First-principles data

Task: estimate the r²SCAN+rVV10 result for CoCp(CO)2 adsorbed on a free monolayer of MoS2, with one top S in 16 missing (not dissociated, surface concentration 0.72E14 cm-2) (remark: not checked against measurements; at best metastable, as a reacted form is lower in r2SCAN+rVV10).
Answer: adsorption energy (negative if bound) -0.60 eV